DFT results

r2SCAN-D4//ωB97X-D3(BJ) gives the dissociation of an isolated V(O)H molecule into VO and H⁻ upon capture of a free electron (remark: not checked against measurements) a thermochemical threshold energy at 0 K of 1.72 eV.